Simulation summary

Calculations on TiNbSi4 (space group F222, No. 22) with GGA-PBEsol yield a volume of 14 Å³/atom. With r²SCAN, we obtain for Ta3NbNi8Cu4 (space group Fmm2, No. 42) a volume of 12 Å³/atom. With r²SCAN, we obtain for Cs2Te3 (space group Immm) a volume of 44 Å³/atom. Calculations on Hf8Al3GaN4 (space group R-3m) with PET-OMat-S (machine-learned potential) yield a volume of 16 Å³/atom. Calculations on CsIBr2 (space group R-3m, No. 166) with GGA-PBEsol yield a volume of 39 Å³/atom. With r²SCAN, we obtain for CaNi2In2 (space group C2/m, No. 12) a volume of 20 Å³/atom. With r²SCAN, we obtain for Ba4C2N4Br2ICl (space group P1) a volume of 27 Å³/atom. With MACE-MPA-0 (machine-learned potential), we obtain for CdAl4Sb4Se (space group Cm, No. 8) a volume of 30 Å³/atom. Calculations on Ac4O4Br3Cl (space group I4mm, No. 107) with MACE-MPA-0 (machine-learned potential) yield a volume of 23 Å³/atom. With GGA-PBEsol, we obtain for Ta2WC3 (space group I4/mmm, No. 139) a volume of 11 Å³/atom. Calculations on CsRbHg3Sn2S8 (space group P1, No. 1) with r²SCAN yield a volume of 30 Å³/atom. With MS0, we obtain for V6CoRh (space group Pm-3) a volume of 13 Å³/atom.